compound  case  functional  remark  binding energy (positive if bound) relative to interstitial H 0.2 Å into the amorphous HfO2 (Fermi level at the CBM of monolayer MoS2) [eV]
S vacancy plus H close to the interface between amorphous HfO2 and a MoS2 monolayer  distance to interface 1 = 1.5 Å, in 1L-MoS2  r2SCAN+rVV10  one site in one model; a nearby site is lower; a lower state of another sort isn't counted; a broken-symmetry spin state; the passivant doesn't stay bonded at the defect; its depth differs with its charge; not checked against measurements  0.31